Calculations on CeCu4Al [Cmmm, orthorhombic] with r2SCAN yield an avg. Bader vol. (Ce) of 20.3 Å3, an avg. Bader vol. (Cu) of 15.8 Å3 and an avg. Bader vol. (Al) of 10.8 Å3.
With r2SCAN, we obtain for Sr$_2$Mg$_6$Zn intermetallic [#12] an avg. Bader vol. (Sr) of 23.6 Å3, an avg. Bader vol. (Mg) of 25.8 Å3 and an avg. Bader vol. (Zn) of 46.7 Å3.
Calculations on Ca$_6$MgIn intermetallic [#139] with r2SCAN yield an avg. Bader vol. (Ca) of 29.1 Å3, an avg. Bader vol. (Mg) of 52.9 Å3 and an avg. Bader vol. (In) of 61.6 Å3.
With r2SCAN, we obtain for Ba$_3$Sb$_2$O$_6$ [#2] an avg. Bader vol. (Ba) of 25.1 Å3, an avg. Bader vol. (Sb) of 23.4 Å3 and an avg. Bader vol. (O) of 17.0 Å3.
Calculations on Pd$_2$ZrSn intermetallic [#194] with r2SCAN yield an avg. Bader vol. (Pd) of 19.7 Å3, an avg. Bader vol. (Zr) of 14.6 Å3 and an avg. Bader vol. (Sn) of 20.1 Å3.
With r2SCAN, we obtain for ScInF4 [C2/c, monoclinic] an avg. Bader vol. (Sc) of 8.2 Å3, an avg. Bader vol. (In) of 27.9 Å3 and an avg. Bader vol. (F) of 15.2 Å3.
Calculations on α-BaZn$_2$P$_2$ with r2SCAN yield an avg. Bader vol. (Ba) of 25.2 Å3, an avg. Bader vol. (Zn) of 14.3 Å3 and an avg. Bader vol. (P) of 26.0 Å3.
Calculations on Sm$_2$CF$_2$ [#164] with r2SCAN yield an avg. Bader vol. (Sm) of 16.7 Å3, an avg. Bader vol. (C) of 20.2 Å3 and an avg. Bader vol. (F) of 13.1 Å3.
Calculations on U$_2$IrC$_2$ (uranium iridium carbide) [#139] with r2SCAN yield an avg. Bader vol. (U) of 17.0 Å3, an avg. Bader vol. (Ir) of 20.0 Å3 and an avg. Bader vol. (C) of 11.2 Å3.
Calculations on TiWC2 [R-3m] with r2SCAN yield an avg. Bader vol. (Ti) of 7.7 Å3, an avg. Bader vol. (W) of 11.1 Å3 and an avg. Bader vol. (C) of 11.0 Å3.
Calculations on K$_3$ThCl$_7$ (potassium thorium chloride) [#8] with r2SCAN+rVV10 yield an avg. Bader vol. (K) of 21.2 Å3, an avg. Bader vol. (Th) of 20.0 Å3 and an avg. Bader vol. (Cl) of 33.9 Å3.
With r2SCAN, we obtain for Cu$_6$Au$_{12}$Ge (copper gold germanide) [#148] an avg. Bader vol. (Cu) of 11.5 Å3, an avg. Bader vol. (Au) of 18.1 Å3 and an avg. Bader vol. (Ge) of 14.5 Å3.
Calculations on Hf$_2$ZrSn intermetallic [#123] with r2SCAN yield an avg. Bader vol. (Hf) of 19.9 Å3, an avg. Bader vol. (Zr) of 18.4 Å3 and an avg. Bader vol. (Sn) of 29.0 Å3.
With r2SCAN, we obtain for La$_4$Sn$_2$O (lanthanum tin oxide) [#11] an avg. Bader vol. (La) of 26.8 Å3, an avg. Bader vol. (Sn) of 46.5 Å3 and an avg. Bader vol. (O) of 13.8 Å3.
Calculations on CuAl$_5$Po$_8$ [#5] with r2SCAN+rVV10 yield an avg. Bader vol. (Cu) of 18.6 Å3, an avg. Bader vol. (Al) of 11.4 Å3 and an avg. Bader vol. (Po) of 48.2 Å3.
With r2SCAN+rVV10, we obtain for Ba$_2$MgIn$_2$As$_4$ (barium magnesium indium arsenide) [#12] an avg. Bader vol. (Ba) of 27.9 Å3, an avg. Bader vol. (Mg) of 7.4 Å3, an avg. Bader vol. (In) of 21.4 Å3 and an avg. Bader vol. (As) of 35.4 Å3.
Calculations on AgBiCuF6 [C2/c] with r2SCAN+U yield an avg. Bader vol. (Ag) of 20.8 Å3, an avg. Bader vol. (Bi) of 18.7 Å3, an avg. Bader vol. (Cu) of 9.4 Å3 and an avg. Bader vol. (F) of 14.8 Å3.
Calculations on Mg14NiCoO16 [Pmmm] with r2SCAN+U yield an avg. Bader vol. (Mg) of 4.4 Å3, an avg. Bader vol. (Ni) of 8.6 Å3, an avg. Bader vol. (Co) of 8.8 Å3 and an avg. Bader vol. (O) of 13.6 Å3.
With r2SCAN, we obtain for BaPdIn$_2$Ge (barium palladium indium germanide) [#107] an avg. Bader vol. (Ba) of 26.7 Å3, an avg. Bader vol. (Pd) of 24.6 Å3, an avg. Bader vol. (In) of 23.7 Å3 and an avg. Bader vol. (Ge) of 26.4 Å3.
Calculations on MgMnP$_2$O$_7$ [#14] with r2SCAN+U yield an avg. Bader vol. (Mg) of 5.1 Å3, an avg. Bader vol. (Mn) of 10.4 Å3, an avg. Bader vol. (P) of 2.7 Å3 and an avg. Bader vol. (O) of 14.9 Å3.
Calculations on YFeCo$_2$ intermetallic [#166] with r2SCAN yield an avg. Bader vol. (Y) of 14.6 Å3, an avg. Bader vol. (Fe) of 14.1 Å3 and an avg. Bader vol. (Co) of 15.5 Å3.
Calculations on Rb$_2$IF$_5$ [#2] with r2SCAN yield an avg. Bader vol. (Rb) of 26.5 Å3, an avg. Bader vol. (I) of 25.3 Å3 and an avg. Bader vol. (F) of 18.1 Å3.
Calculations on ZrVS$_4$ (zirconium vanadium sulfide) [#12] with r2SCAN+rVV10 yield an avg. Bader vol. (Zr) of 12.0 Å3, an avg. Bader vol. (V) of 9.1 Å3 and an avg. Bader vol. (S) of 25.2 Å3.
Calculations on Ag$_2$Sb$_3$Te$_3$Se$_2$ [#139] with r2SCAN+rVV10 yield an avg. Bader vol. (Ag) of 21.2 Å3, an avg. Bader vol. (Sb) of 26.7 Å3, an avg. Bader vol. (Te) of 35.9 Å3 and an avg. Bader vol. (Se) of 28.9 Å3.
Calculations on NaNbO$_3$ (sodium niobium oxide) [#31] with r2SCAN yield an avg. Bader vol. (Na) of 8.1 Å3, an avg. Bader vol. (Nb) of 9.0 Å3 and an avg. Bader vol. (O) of 14.1 Å3.
With r2SCAN, we obtain for Ta$_7$Mo$_5$ intermetallic [#65] an avg. Bader vol. (Ta) of 16.7 Å3 and an avg. Bader vol. (Mo) of 17.2 Å3.
Calculations on Ba$_6$Sn$_7$S$_{20}$ (barium tin sulfide) [#15] with r2SCAN+rVV10 yield an avg. Bader vol. (Ba) of 26.9 Å3, an avg. Bader vol. (Sn) of 17.3 Å3 and an avg. Bader vol. (S) of 31.0 Å3.
Calculations on YAu$_2$Ge$_2$ (yttrium gold germanide) [#139] with r2SCAN yield an avg. Bader vol. (Y) of 16.9 Å3, an avg. Bader vol. (Au) of 22.5 Å3 and an avg. Bader vol. (Ge) of 18.5 Å3.
Calculations on Cu$_2$HgIn$_2$S$_5$ (copper mercury indium sulfide) [#8] with r2SCAN yield an avg. Bader vol. (Cu) of 14.3 Å3, an avg. Bader vol. (Hg) of 24.6 Å3, an avg. Bader vol. (In) of 19.1 Å3 and an avg. Bader vol. (S) of 26.0 Å3.
Calculations on Ba$_2$PdZn$_7$ intermetallic [#115] with r2SCAN yield an avg. Bader vol. (Ba) of 26.5 Å3, an avg. Bader vol. (Pd) of 23.6 Å3 and an avg. Bader vol. (Zn) of 20.0 Å3.
With r2SCAN, we obtain for La2Pd3AgGa4 [P-4m2] an avg. Bader vol. (La) of 22.4 Å3, an avg. Bader vol. (Pd) of 22.4 Å3, an avg. Bader vol. (Ag) of 20.8 Å3 and an avg. Bader vol. (Ga) of 16.7 Å3.
Calculations on C$_{12}$H$_{15}$NO$_4$ [#2] with r2SCAN+rVV10 yield an avg. Bader vol. (C) of 8.5 Å3, an avg. Bader vol. (H) of 6.4 Å3, an avg. Bader vol. (O) of 15.3 Å3 and an avg. Bader vol. (N) of 7.0 Å3.